Crystal & Space group & Functional & Remark & Energy of mixing from Mg4STe3 and Zn4STe3 in the Pmm2 structure [meV/atom] \\
\hline
MgZn3STe3 & Pmm2 & HSE06 & doubtful: it includes the strain energy of another functional's geometry & -19.24 \\